Simulation summary

PbFCl-type SrClF | r2SCAN+rVV10 | mass per unit volume 4.05 g/cc | decomposition energy (negative if stable) -63 meV/atom | cohesive energy (E_coh) 5.06 eV per atom
Ca₃Be₄Zn₂As₆ (P-3m1, #164), gap: HSE06, wavelength: 589, thickness: 500 | r2SCAN+rVV10 | calculated Kane energy at the minimum direct band gap 0.00 eV
La₃Au₂Si₂ (Immm, #71) | r²SCAN | net spin moment 0.00 Bohr magnetons per atom
BaBe₄Si₃ (P4/mmm, #123), (101) slab | r²SCAN | work function Φ 4.30 eV